Computed values

Formula, Space group, Method, Volume [Å³ per atom]
tetragonal La2PdPt3Zn4, "P-4m2, No. 115", r2SCAN meta-GGA, 19.2
monoclinic Na3Fe(AsO4)(BO3), "P21/m, No. 11", r2SCAN+U, 12.2
monoclinic Ba3LaAl2O8, "P2/c, No. 13", r2SCAN meta-GGA, 16.7
V4W2Zn3C3, C2/c, r2SCAN meta-GGA, 12.2
tetragonal Y2Au3Zn4Al, "P-4m2, No. 115", r2SCAN meta-GGA, 18.9
triclinic BaSr2Ge3S9, "P-1, No. 2", r2SCAN+rVV10, 25.8
tetragonal LaFeCuSi2, "I-4m2, No. 119", r2SCAN meta-GGA, 17.1
tetragonal ordered Sr0.5Ca0.5Si2, "I-4m2, No. 119", r2SCAN meta-GGA, 21.6